Calculated properties

Within hybrid DFT (HSE06), orthorhombic Fr2Mn2BrCl5 (Amm2) (+1.6% uniaxial deformation along [100]) (remark: not the ground state) is found to have a computed energy band gap of 4.34 eV. trigonal WV5N3 (P3m1) was studied in vdW-DF2, where its density of states N(E) averaged over approximately E_F ± 0.2 eV equals 0.808 states/eV per atom. Within DFT (PBEsol), orthorhombic Ca2Pd4SiGeP2 (Amm2) is found to have a compression modulus of 117 GPa. Within hybrid DFT (HSE06), orthorhombic Ba2MgCdGa6 (C222) is found to have a formation energy per atom of -0.43 eV/atom. cubic ScNi4Cu (F-43m) (pressure: 2 GPa) was studied in DFT (PBEsol), where its frequency of the lowest Γ-point optical mode (negative values denote imaginary frequencies) equals 116.7 cm-1. Within hybrid DFT (HSE06), orthorhombic AsPO4 (Cmcm) is found to have a computed E_g^dir of 5.617 eV. Within r2SCAN+D3(BJ), monoclinic Re3S5Te (Cm) is found to have a density of states N(E) averaged over approximately E_F ± 0.4 eV of 0.458 states/eV per atom and a maximum zone-centre vibrational frequency of the computational cell of 401.2 cm-1. Within hybrid DFT (HSE06), orthorhombic CdYAl4 (Immm) is found to have a computed energy band gap of 0.00 eV. Within DFT (PBEsol), orthorhombic ZrNb2CN2 (Imm2) (remark: without LO-TO splitting) is found to have a highest optical phonon frequency at Γ of 651 cm-1. monoclinic Mg2Sn2Se3Te (Cm) was studied in DFT (PBEsol), where its compression modulus equals 52 GPa. hexagonal KAuBr2 (P63/mmc) was studied in PET-MAD-S 1.6 (machine-learned potential), where its elastic stiffness constant C11 equals 10.93 GPa, its elastic stiffness constant C12 equals 7.07 GPa, its elastic stiffness constant C13 equals 11.22 GPa, its elastic stiffness constant C33 equals 30.41 GPa and its elastic stiffness constant C44 equals -0.53 GPa. monoclinic BaPd2Sn2 (C2/m) (+2.4% uniaxial deformation along [100]) was studied in DFT (r2SCAN), where its a-axis length equals 11.88 Å, its cell parameter along the b axis equals 4.714 Å, its c-axis length equals 4.913 Å, its mass per unit volume equals 7.621 g/cm3, its ⟨d_NN⟩ equals 2.822 Å and its shortest Pd–neighbor distance in the first coordination shell equals 2.673 Å.